formula & system & method & remark & result \\
\hline
InGaZnO4 (amorphous, low density, 4.75 g/cm³) & In atom (bonded to 6 O at 2.07 to 2.56 Å), melt-quench model no. 3, without defects & r²SCAN with semicore states & such values missed their lab check, which had only other elements; a learned potential made the glass; the sign means little, as η is near 1 & ¹¹⁵In quadrupolar coupling constant C_Q -267 MHz \\
a-SiO2 (4.1 OH/nm²) & methoxytrimethylsilane adsorbed, 10 Pa gas pressure, 1.45 nm² cell & transition-state theory on r²SCAN+rVV10 & not checked against measurements; one patch of a glass that a learned potential made; the slab has a lower form & log10(equilibrium coverage) of the molecularly adsorbed species at 250 °C, as a fraction of sites and with reactions neglected -4.8 \\